DFT results

Formula; Symmetry; System; Method; Remark; Result
Cl-terminated Ge(100)-(2×1) (one Cl per dimer atom); -; band of the Ge-Cl stretch of Cl bonded to Ge (8 modes per cell), in-plane cell area of 1.3 nm²; rev-vdW-DF2; not checked against measurements; infrared intensity I⊥ (per cell, field perpendicular to the surface plane) 56 km/mol
ordered Hf0.5Zr0.5O2; Cmmm; Ta_i center; DD-RSH-CAM; "a lower state may be missing; spin-orbit coupling matters here, and is left out; less sure for a partly filled d or f shell; a charge may not be stable; the carriers may be the host's own; this method missed its lab check"; "trap depth Ec − Et (-2/-1) 0.75 eV; trap depth Ec − Et (-3/-2) 0.56 eV"
monoclinic HfO2 (-111) surface after fluorination (18.3 × 10¹⁴ F atoms/cm²); -; Zr atom (bonded to 4 N, and to 2 F of the surface) of intact adsorbed Zr(NMe2)4, coverage = 0.76/nm2; HSE06 ΔSCF on r2SCAN+rVV10 geometries; "not checked against measurements; the surface is metastable, as it has a lower form; a bond of the surface opens; less sure for a transition metal in a compound"; Zr 3d5/2 BE shift from Zr bonded to 4 N in gaseous Zr(NMe2)4 2.66 eV
cubic indium(III) oxide; -; Mg_In–Ti_In, charge +1, spin 1/2, on the In site with 6 O at a mean 2.18 Å and the In site with 6 O at a mean 2.19 Å, about C1 symmetry, nucleus: In with 6 O at 2.10 to 2.48 Å, 4.6 Å from the atom with the most spin; DD-PBE0 on HSE06 geometries; "a lower, rearranged state exists; the isotropic part lacks core polarization"; "isotropic part of the ¹¹⁵In hyperfine interaction -82.1 MHz; axial component of the ¹¹⁵In hyperfine tensor, (A∥ − a_iso)/2 2.76 MHz"
amorphous In-Ga-Zn-O (In:Ga:Zn = 2:3:1); -; O atom (bonded to 4 In at 2.07 to 2.30 Å), quenched sample no. 4, free of defects; r²SCAN; "such values missed their lab check; a learned potential made the glass"; "C_Q(¹⁷O) -3.40 MHz; EFG asymmetry parameter η 0.76"
the transition state for diffusion of S into the Si-terminated ZrSi2(021) surface; -; axes c < a < b, 1.6 S atoms/nm², between its most stable site up to 2.58 Å deep and that 2.58 to 5.16 Å deep; rev-vdW-DF2; the saddle leads to a state with a displaced host atom; "ν⊥(S) (lower of two modes perpendicular to the path, fixed host) 198 1/cm; upper transverse-mode frequency of sulfur in the rigid-lattice approximation 288 1/cm"
amorphous InGaZnO4 of low density (4.75 g/cm³); -; "O atom (bonded to 3 In and 1 Ga; 3.37 Å from the defect) at an O vacancy with one H 3.0 Å away (charge -1; as H on metal; the missing O was bonded to 2 In and 1 Zn; the metals nearest to the vacant site are In at 1.4 Å, In at 2.4 Å, Zn at 2.6 Å, Ga at 3.1 Å and In at 3.7 Å)"; r²SCAN; "not checked against measurements; a learned potential made the glass; metals trap two of the electrons, and in HSE06 such forms are almost never as stable as charge +1; without the cell's charged background, about 0.2 eV higher per unit of positive charge; with the core hole its sign may differ"; "O 1s BE shift (initial state only) vs. mean O BE of the defect-free film -0.41 eV; initial-state O 1s core-level binding energy shift relative to the same atom in the defect-free structure -0.08 eV"
hexagonal zirconium diboride (ZrB2); P6/mmm; Ir diffusion via vacancies, on the Zr sublattice, in a pair with one Zr vacancy; optB86b-vdW on r2SCAN geometries; "not checked against measurements; activation energies built on it missed their lab check"; "migration energy in the (001) plane 4.80 eV; upper bound on the 3D migration barrier 7.21 eV; highest saddle-point energy for solute jumps, relative to the most stable solute–vacancy pair 2.82 eV"
monoclinic HfO2(001) slab supported on non-crystalline SiO2; -; "O atom (bonded to 4 Hf at 2.11 to 2.36 Å; 2.3 Å from the defect's centre; 5.2 Å into the monoclinic HfO2 from the interface) at an O vacancy (charge +1; spin moment 1 μB; 5.9 Å into the monoclinic HfO2 from the interface) in a stack"; HSE06 ΔSCF; "atoms' shifts narrowly missed their lab check; one small model of the interface; the mean of any spin-split line"; O 1s core-level shift (CLS) referenced to the mean binding energy within the m-HfO2 in the absence of the defect 0.81 eV
GaN(10-10) slab, initially bare, with Cl surface coverage of 4.1 atoms per square nanometre; -; reaction HCl(g) → Cl(surface) + 1/2 H2(g), surface area of 0.99 nm² per cell; rev-vdW-DF2//r2SCAN+rVV10; not checked against measurements; integral reaction energy at this coverage, averaged from zero coverage -0.59 eV
ZnTe (F-43m) with N on 6.25% of the Te sites (1.1×10²¹ cm⁻³); -; periodic array of neutral dopants, at the undoped r2SCAN+rVV10 lattice, no spin-orbit coupling; HSE06 on r2SCAN geometries; not checked against measurements; impurity potential seen by holes 0.23 eV from EV at a crystal momentum transfer of 0.73 Å⁻¹ (rms matrix element × V_cell) 90 eV Å³
amorphous In-Ga-Zn-O (In:Ga:Zn = 3:2:1); -; "Zn atom (bonded to 5 O; 3.49 Å from the defect) at an O vacancy (charge 0; the missing O was bonded to 3 In and 1 Zn; nearest metals In at 1.9 Å, Zn at 1.9 Å, In at 2.1 Å, In at 3.2 Å and Zn at 3.5 Å)"; r²SCAN; "not checked against measurements; a learned potential made the glass; it may ionize in a larger cell; with the core hole its sign may differ"; "Zn 1s BE shift (initial state only) vs. mean Zn BE of the defect-free film -0.10 eV; initial-state Zn 1s core-level binding energy shift relative to the same atom in the defect-free structure 0.06 eV"
non-crystalline Ga-Zn oxide of metal composition Ga:Zn = 1:5; -; O atom (neighbours Ga at 2.03 Å (which has 5 O), Zn at 2.03 Å (4 O), Zn at 2.07 Å (4 O), Zn at 2.12 Å (4 O)), non-defective cell, melt-quench realization 6, spectrum broadened by 1 eV, photon energies calibrated using the experimental ZnO peak; r2SCAN with a full core hole; "such values missed their lab check; a learned potential made the glass"; "leading-edge position of the O K-edge XAS at σ_abs = 0.25 Mb 532.02 eV; absorption-weighted mean photon energy ⟨E⟩ at the O K edge from 528 to 548 eV 538.25 eV; oxygen K-shell absorption peak energy Ep (only peak) 533.9 eV"
zincblende zinc telluride; -; V_Te center, lowest-energy configuration for each charge state; HSE; not checked against measurements; "relaxation volume in charge state +2 with the Fermi level at the valence band maximum 31.6 Å3; relaxation volume for q = +2, EF at the CBM 66.6 Å3; ∂E^f/∂ε_biax, (001) plane, tensile ε > 0, q = +2, EF = VBM -87 meV/%; strain derivative of the defect formation energy under uniaxial tension along [110], charge state +2, Fermi level at the VBM -43 meV/%"
O out-diffusion at the W(100) surface; -; initial state: most stable subsurface site down to 2.15 Å, final state: most stable surface site, 1.2 O atoms nm⁻²; BEEF-vdW + harmonic transition-state theory on rescaled rev-vdW-DF2 geometries and vibrations; the same calculation in rev-vdW-DF2 missed its lab check; "decimal logarithm of the rate constant k in reciprocal seconds at 200 °C 5.8; decimal logarithm of the rate constant k in reciprocal seconds at 300 °C 6.9; decimal logarithm of the rate constant k in reciprocal seconds at 400 °C 7.7"
tetragonal zirconium silicate (ZrSiO4); I4_1/amd; Al_Si–N_O, charge state +3, C1 symmetry; HSE06 at r2SCAN's lattice; -; N–O bond length at the defect 1.149 Å